{"formula": "reaction RuBr(CO)4(g) → RuBr(CO)3(g) + CO(g)", "xc": "B2GP-PLYP-D3(BJ)//ωB97X-D3(BJ)", "remark": "not checked against measurements", "D_0 [eV]": 1.23}
{"formula": "the reaction RuCp(CO)* → Ru(Cp)* + CO* on Ru(10-15)", "xc": "r2SCAN+rVV10//rev-vdW-DF2", "remark": "this method puts whole depositions too far uphill", "reaction energy for separately adsorbed reactants and products [eV]": -0.23}
{"formula": "α-cristobalite SiO2(101) with 4.9 single silanols per nm²", "case": "Hf atom (in Cl3GaHHfO2; bonded to O and 3 Cl, and to O of the surface) of the adsorbed product of the step Ga-O-H* + HfCl4 → Ga-O-HfCl3* + HCl (earlier: GaMe3 binds at O-H and loses Me as CH4, then H2O replaces the grafted group's Me with OH, releasing CH4 (twice)), coverage 0.61 per nm²", "xc": "PBEsol ΔSCF on r2SCAN+rVV10 geometries", "remark": "not checked against measurements; the product may have lower forms; less sure for a transition metal in a compound", "Hf 4f7/2 core-level shift with respect to Hf bound to 4 Cl atoms in gaseous HfCl4 [eV]": -1.64}
{"formula": "a-InGaZnO4 at a low density of 5.53 g/cm³", "case": "O atom (bonded to 2 Ga and 1 Zn; 2.89 Å from the defect) at interstitial H (charge -1; as H on metal; nearest metals Ga at 1.5 Å, Ga at 2.5 Å, Ga at 2.6 Å, Zn at 3.2 Å and Ga at 3.4 Å)", "xc": "r2SCAN meta-GGA", "remark": "not checked against measurements; a learned potential made the glass; usually not the lowest form at this charge; includes a lasting rearrangement of the glass; without the cell's charged background, about 0.2 eV higher per unit of positive charge; with the core hole its sign may differ", "O 1s BE shift (initial state only) vs. mean O BE of the defect-free film [eV]": 0.13, "O 1s binding energy shift without final-state effects, relative to the same atom in the absence of the defect [eV]": 0.03}